Compound & Space group & Theory & Mean plasma frequency [eV] \\
\hline
Cu$_2$Y & Imma, #74 & r²SCAN, from the Fermi surface & 4.23 \\